Compound; Functional; Remark; Static dielectric constant ε_0
amorphous Ge21Sb13Se40Te26; r²SCAN; a learned potential made the glass; 15.3